DFT results

clean Ru(0001) surface, bis(diethylamino)silane adsorbed on a full inhibitor layer of (dimethylamino)trimethylsilane (bound by SiMe3(NMe2) → SiC5H14N* + ½ H2; 1.9 per nm²), less one molecule per cell,, 1.57 nm² surface unit cell; transition-state theory on rev-vdW-DF2//r²SCAN+rVV10 (remark: not checked against measurements; the inhibitors move aside, over an unknown barrier; with estimated vibrations); Arrhenius activation energy of molecular desorption at 250 °C: 3.32 eV; log10 of the rate coefficient for molecular desorption in s⁻¹ at 150 °C: -19.1; log10 of the rate coefficient for molecular desorption in s⁻¹ at 250 °C: -11.5; log10 of the rate coefficient for molecular desorption in s⁻¹ at 350 °C: -6.4
β-Si3N4(0001) with mixed OH/NH termination (6.0 and 6.0 groups per nm², respectively), Mo(C6H6)2 adsorbed, 1.50 nm² surface unit cell; transition-state theory on optB88-vdW//r²SCAN+rVV10 (remark: not checked against measurements; a structure isn't fully relaxed; the slab has a lower form); Arrhenius activation energy of molecular desorption at 250 °C: 0.67 eV; log10 of the rate coefficient for molecular desorption in s⁻¹ at 150 °C: 8.6; log10 of the rate coefficient for molecular desorption in s⁻¹ at 250 °C: 10.2; log10 of the rate coefficient for molecular desorption in s⁻¹ at 350 °C: 11.2; log10 of the rate coefficient for molecular desorption in s⁻¹ at 450 °C: 11.9
amorphous SiO2 surface bearing 4.1 OH groups per nm², MoCl5 adsorbed, 1.45 nm² surface unit cell; transition-state theory on optB88-vdW//r²SCAN+rVV10 (remark: not checked against measurements; one patch of a glass that a learned potential made; the slab has a lower form); Arrhenius activation energy of molecular desorption at 250 °C: 1.09 eV; log10 of the rate coefficient for molecular desorption in s⁻¹ at 150 °C: 4.8; log10 of the rate coefficient for molecular desorption in s⁻¹ at 250 °C: 7.4; log10 of the rate coefficient for molecular desorption in s⁻¹ at 350 °C: 9.0; log10 of the rate coefficient for molecular desorption in s⁻¹ at 450 °C: 10.2
amorphous Al2O3 with 7.2 OH per nm², dicarbonyl(methylcyclopentadienyl)(nitrosyl)molybdenum adsorbed on a full inhibitor layer of acetylacetone (enol) (bound by Hacac + OH* → C5H7O2* + H2O; 3.6 per nm²), 1.11 nm² cell; transition-state theory on optB88-vdW//r²SCAN+rVV10 (remark: not checked against measurements; one patch of a glass that a learned potential made; the slab has a lower form; with estimated vibrations); Arrhenius activation energy of molecular desorption at 250 °C: 0.66 eV; log10 of the rate coefficient for molecular desorption in s⁻¹ at 150 °C: 10.0; log10 of the rate coefficient for molecular desorption in s⁻¹ at 250 °C: 11.5; log10 of the rate coefficient for molecular desorption in s⁻¹ at 350 °C: 12.5
clean Cu(111) surface, HfCl4 adsorbed on a full inhibitor layer of diethyl sulfide (bound by Et2S → C4H9S* + ½ H2; 2.7 per nm²), less one molecule per cell,, 1.48 nm² surface unit cell; transition-state theory on rev-vdW-DF2//r²SCAN+rVV10 (remark: not checked against measurements; with estimated vibrations); Arrhenius activation energy of molecular desorption at 250 °C: 1.04 eV; log10 of the rate coefficient for molecular desorption in s⁻¹ at 150 °C: 4.5; log10 of the rate coefficient for molecular desorption in s⁻¹ at 250 °C: 6.9; log10 of the rate coefficient for molecular desorption in s⁻¹ at 350 °C: 8.5
pristine TiN(100), bis(tert-butylimido)bis(dimethylamido)molybdenum adsorbed on a full inhibitor layer of acetic acid (bound by AcOH → C2H3O2* + ½ H2; 5.6 per nm²), less one molecule per cell,, 1.78 nm² surface unit cell; transition-state theory on optB88-vdW//r²SCAN+rVV10 (remark: not checked against measurements; with estimated vibrations); Arrhenius activation energy of molecular desorption at 250 °C: 1.28 eV; log10 of the rate coefficient for molecular desorption in s⁻¹ at 150 °C: 4.4; log10 of the rate coefficient for molecular desorption in s⁻¹ at 250 °C: 7.4; log10 of the rate coefficient for molecular desorption in s⁻¹ at 350 °C: 9.4
amorphous HfO2 surface bearing 6.7 OH groups per nm², methoxo(methyl)bis(methylcyclopentadienyl)hafnium adsorbed on a full inhibitor layer of (dimethylamino)trimethylsilane (bound by SiMe3(NMe2) + H* → SiC3H9* + C2H7N; 2.5 per nm²), 1.19 nm² surface unit cell; transition-state theory on r²SCAN+rVV10 (remark: not checked against measurements; one patch of a glass that a learned potential made; with estimated vibrations); Arrhenius activation energy of molecular desorption at 250 °C: 0.71 eV; log10(ν_des / s⁻¹) for desorption of the intact molecule at 250 °C: 18.8; log10 of the rate coefficient for molecular desorption in s⁻¹ at 150 °C: 10.3; log10 of the rate coefficient for molecular desorption in s⁻¹ at 250 °C: 11.9; log10 of the rate coefficient for molecular desorption in s⁻¹ at 350 °C: 13.0
amorphous TiO2 with 4.1 OH per nm², tricarbonyl(trimethylenemethane)ruthenium adsorbed on a full inhibitor layer of butylphosphonic acid (bound by BuPO3H2 + OH* → PC4H10O3* + H2O; 3.4 per nm²), 1.46 nm² cell; transition-state theory on HSE06-D3(BJ)//r²SCAN+rVV10 (remark: not checked against measurements; one patch of a glass that a learned potential made; with estimated vibrations); Arrhenius activation energy of molecular desorption at 250 °C: 0.64 eV; log10 of the rate coefficient for molecular desorption in s⁻¹ at 150 °C: 9.9; log10 of the rate coefficient for molecular desorption in s⁻¹ at 250 °C: 11.4; log10 of the rate coefficient for molecular desorption in s⁻¹ at 350 °C: 12.3
clean Mo(110) surface, MoCl5 adsorbed on a full inhibitor layer of acetic acid (bound by AcOH → C2H3O* + O* + ½ H2; 3.9 per nm²), less one molecule per cell,, 1.54 nm² surface unit cell; transition-state theory on optB88-vdW//r²SCAN+rVV10 (remark: not checked against measurements; with estimated vibrations); Arrhenius activation energy of molecular desorption at 400 °C: 3.13 eV; log10 of the rate coefficient for molecular desorption in s⁻¹ at 250 °C: -12.2; log10 of the rate coefficient for molecular desorption in s⁻¹ at 400 °C: -5.4; log10 of the rate coefficient for molecular desorption in s⁻¹ at 550 °C: -1.1
bare W(110), pinacolborane adsorbed, 1.13 nm² cell; transition-state theory on rev-vdW-DF2//r²SCAN+rVV10 (remark: this method missed its lab check on desorption); Arrhenius activation energy of molecular desorption at 250 °C: 1.84 eV; log10 of the rate coefficient for molecular desorption in s⁻¹ at 150 °C: -4.3; log10 of the rate coefficient for molecular desorption in s⁻¹ at 250 °C: 0.0; log10 of the rate coefficient for molecular desorption in s⁻¹ at 350 °C: 2.8; log10 of the rate coefficient for molecular desorption in s⁻¹ at 450 °C: 4.8